{"formula": "orthorhombic TiNi(010) surface", "sg": "Pnma", "case": "slab thickness = 4.1 Å", "xc": "LDA", "electronic density of states near the Fermi level (within about 0.2 eV) [states/eV per atom]": 1.098}
{"formula": "Fe2LaSi", "case": "(11-20)-oriented film, approximately 8 Å thick, indexed in the ordered unit cell, with Mn on the outermost Fe sites", "xc": "HSE06", "electronic density of states near the Fermi level (within about 0.2 eV) [states/eV per atom]": 0.394, "spin polarisation near the Fermi level [%]": -15.90, "largest single-site spin moment (m_max) [Bohr magnetons]": 3.715}
{"formula": "orthorhombic In5P2Sb3(010) surface", "sg": "Immm", "case": "slab thickness = 5.8 Å", "xc": "HSE06", "electronic density of states near the Fermi level (within about 0.2 eV) [states/eV per atom]": 0.457}
{"formula": "tetragonal Ga2Ti2Mg(100) surface", "sg": "P4/mbm", "case": "slab thickness = 6.9 Å", "xc": "r2SCAN", "electronic density of states near the Fermi level (within about 0.2 eV) [states/eV per atom]": 0.824}
{"formula": "hexagonal Ni3Ta2Ge(10-10) surface", "sg": "P63/mmc", "case": "slab thickness = 12.6 Å", "xc": "HSE06", "electronic density of states near the Fermi level (within about 0.2 eV) [states/eV per atom]": 0.888}
{"formula": "orthorhombic Pt2FeV(001) surface", "sg": "Pmmn", "case": "slab thickness = 9.4 Å", "xc": "PBEsol", "remark": "doubtful", "electronic density of states near the Fermi level (within about 0.2 eV) [states/eV per atom]": 0.878, "spin polarisation near the Fermi level [%]": -39.51, "largest single-site spin moment (m_max) [Bohr magnetons]": 2.671}
{"formula": "LaNiGe2", "sg": "Cmcm", "xc": "SG4", "electronic density of states near the Fermi level (within about 0.2 eV) [states/eV per atom]": 0.474}
{"formula": "tetragonal Ti2FeSi2(100) surface", "sg": "P4/mbm", "case": "slab thickness = 6.0 Å", "xc": "r2SCAN+rVV10", "remark": "doubtful", "electronic density of states near the Fermi level (within about 0.2 eV) [states/eV per atom]": 0.638, "spin polarisation near the Fermi level [%]": -16.10, "largest single-site spin moment (m_max) [Bohr magnetons]": 2.624}
{"formula": "orthorhombic Al2Mn", "sg": "Fddd", "xc": "HSE06", "electronic density of states near the Fermi level (within about 0.2 eV) [states/eV per atom]": 0.400, "spin polarisation near the Fermi level [%]": -49.48, "largest single-site spin moment (m_max) [Bohr magnetons]": 3.129}
{"formula": "Rh3Ti2", "case": "(001)-oriented film, thickness ≈ 8 Å, Ir substituted for the outermost Rh", "xc": "r2SCAN+SOC", "electronic density of states near the Fermi level (within about 0.2 eV) [states/eV per atom]": 0.993}
{"formula": "AlInSc", "case": "(11-20)-oriented film, thickness ≈ 14 Å, Ga substituted for the outermost Al", "xc": "N12", "electronic density of states near the Fermi level (within about 0.2 eV) [states/eV per atom]": 0.547}
{"formula": "tetragonal Pd2PuSi2(100) surface", "sg": "I4/mmm", "case": "slab thickness = 4.0 Å", "xc": "PBEsol+SOC", "remark": "not the ground state", "electronic density of states near the Fermi level (within about 0.2 eV) [states/eV per atom]": 1.653, "largest single-site spin moment (m_max) [Bohr magnetons]": 4.827, "magnitude of the largest atomic orbital magnetic moment [Bohr magnetons]": 2.760}